DFT results

ωB97M-V//ωB97X-D3(BJ) gives dissociative electron capture by Ga(NH2) to form Ga + NH2⁻ in the gas phase (remark: not checked against measurements) a thermodynamic energy threshold E_thr at 0 K of 2.99 eV. B2GP-PLYP-D3(BJ)//ωB97X-D3(BJ) predicts that the gas-phase dissociative electron attachment e⁻ + Nb(OMe)2 → Nb(OMe)⁻ + OCH3 (remark: not checked against measurements) has a thermodynamic energy threshold E_thr at 0 K of 4.76 eV.